Computed values

Compound; Symmetry; Theory; Result
yttrium actinium molybdenum oxide YAc₂MoO₆; No. 14; r2SCAN+U; "electrons per atom (filled shells, Mo 4d) 4.0; band centre from the valence band top (filled shells, Mo 4d) -2.57 eV; electrons per atom (filled shells, O 2p) 4.8; band centre from the valence band top (filled shells, O 2p) -3.26 eV"
bismuth manganese titanium oxide Bi₂MnTiO₆; No. 6; r2SCAN+U; "electrons per atom (filled shells, Ti 3d) 1.9; band centre from the valence band top (filled shells, Ti 3d) -3.99 eV; electrons per atom (filled shells, O 2p) 5.0; band centre from the valence band top (filled shells, O 2p) -3.39 eV"